Compound; Space group; Method; Result
Sc2ZrP2; P4/mbm; r2SCAN; "G 74.9 GPa; Young modulus 182 GPa; Poisson ratio (ν) 0.22; theoretical density 4.44 g/cc; incompressibility K 108 GPa; A^U 0.07"
ordered CaPt2Ga1.5Al0.5; P-4m2; r2SCAN; density of electronic states at εF 0.41 per eV per atom
Y4Mg2C; Cmmm; r2SCAN; "zz component of the Mg electric-field-gradient tensor in its principal axis system -0.77 ×10²¹ V/m²; electric field gradient asymmetry η at the magnesium nucleus 0.18; modulus of the magnesium nuclear quadrupole coupling e²Qq/h 3.72 MHz; maximum magnesium nuclear quadrupole resonance (NQR) frequency 1.11 MHz; zz component of the C electric-field-gradient tensor in its principal axis system -0.71 ×10²¹ V/m²; electric field gradient asymmetry η at the carbon nucleus 0.52"
La2Ni4RhSb3; P-4m2; r2SCAN; resistivity–mean free path product along the worst axis 30.0 ×10⁻¹⁶ Ω m²